Calculated properties

Cd<sub>2</sub>PbSe<sub>3</sub> [No. 15]
functional: LDA
remark: doubtful: it includes the strain energy of another functional's geometry
enthalpy of formation: -0.5 eV/atom

Bi<sub>3</sub>O<sub>4</sub>Cl [No. 123]
functional: GGA-PBEsol
enthalpy of formation: -1.3 eV/atom

Zn<sub>3</sub>Sn<sub>2</sub>CaO<sub>6</sub> [No. 99]
functional: HSE06+D3(BJ)
remark: doubtful: it includes the strain energy of another functional's geometry
enthalpy of formation: -1.4 eV/atom

LiNi4Sb2 [R-3m]
functional: MACE-MPA-0 (machine-learned potential)
enthalpy of formation: -0.2 eV/atom

FeCo<sub>2</sub>B<sub>2</sub> [No. 127]
functional: LAK
remark: doubtful: it relaxed to a cell whose proportions differ from the given one's by over 8%
enthalpy of formation: 0.0 eV/atom

Sc2Ru4GaZn [P4/mmm]
functional: AM05
remark: doubtful: it includes the strain energy of another functional's geometry
enthalpy of formation: -0.3 eV/atom

PtAgTlF<sub>6</sub> [No. 149]
functional: WC
remark: doubtful: it includes the strain energy of another functional's geometry
enthalpy of formation: -1.4 eV/atom

Cr5Se4 [I4/m]
functional: LAK
remark: doubtful: it includes the strain energy of another functional's geometry
enthalpy of formation: 0.0 eV/atom